Simulation summary

When Al8NP7 (P-4m2, No. 115) (under 1.5 GPa) is calculated with PET-MAD-S 1.6 (machine-learned potential), the mean lattice thermal conductivity at 300 K is 61.70 W/(m K), the lattice thermal conductivity across the c axis at 300 K is 62.09 W/(m K), the lattice thermal conductivity along the c axis at 300 K is 60.92 W/(m K) and the mean lattice thermal conductivity at 300 K with a single isotope of each element is 61.70 W/(m K).
We ran MACE-MPA-0 (machine-learned potential) on Cu2CdSnSeTe3 (Cm) (-1.5% uniaxial strain along [010]) and found that its volume is 29.6 Å³/atom.
When Co4Ni (Immm, No. 71) (+2.4% biaxial strain parallel to (100), zero out-of-plane strain) is calculated with r2SCAN meta-GGA, the lowest optical phonon at the zone centre (negative if imaginary) is 112.2 cm⁻¹.
We ran PET-MAD-S 1.6 (machine-learned potential) on Sc2VPO8 (I-4m2, No. 119) and found that its shear modulus (Hill average) is 66.89 GPa, its Young's modulus (Hill average) is 175.4 GPa, its highest zone-centre vibration of the computed cell is 1008 cm⁻¹, its energy of mixing from ScVO4 and ScPO4 in the I41/amd structure is 1.720 meV/atom, its Poisson's ratio (Hill average) is 0.311 and its longitudinal speed of sound in a polycrystal is 8.101 km/s.
When Cs2AgTlCl4F2 (I4/mmm) is calculated with SevenNet-l3i5+D3(BJ) (machine-learned potential), the highest zone-centre vibration of the computed cell is 308.9 cm⁻¹.
When Ba2Al3GaTe8 (P-42m, No. 111) is calculated with HISS, the theoretical band gap is 2.34 eV.
We ran DFT-LDA on zincblende InN (+1.2% strain applied along the [111] axis) and found that its energy relative to the unstrained cell is 1.363 meV/atom and its uniaxial stress, positive in tension is 2.558 GPa.
We ran PET-OMAD-S (machine-learned potential) on GaAs2 (Pa-3, No. 205) (remark: without LO-TO splitting) and found that its highest zone-center phonon frequency is 234 cm-1.